First-principles data

We ran HSE06 on a complex of substitutional tin on the hafnium site and a lithium interstitial in baddeleyite-type HfO2 (charge 0, spin 1/2, about C1 symmetry, nucleus: O with 2 Hf at 2.03 to 2.13 Å, 1 Sn at 2.14 Å and 1 Li at 2.22 Å, 2.14 Å from the atom with the most spin) (remark: this charge is never the stable one) and found that its oxygen-17 hyperfine interaction tensor eigenvalue closest to zero is -58.7 MHz, its intermediate-magnitude principal value of the ¹⁷O hyperfine tensor is -58.8 MHz, its largest-magnitude principal value of the ¹⁷O hyperfine tensor is -89.7 MHz and its core contribution to the ¹⁷O Fermi contact term is 7.65 MHz.